| Crystal | Space group | Method | Result |
|---|---|---|---|
| Mn₄Fe₂SiGe₅ | Immm | r2SCAN meta-GGA | average distance from Si to its 6 nearest neighbors 2.470 angstrom |
| Hf₂SiGe₃N₈ | C2/m | r2SCAN meta-GGA | average distance from Si to its 6 nearest neighbors 1.983 angstrom; average distance from Hf to its 6 nearest neighbors 2.131 angstrom |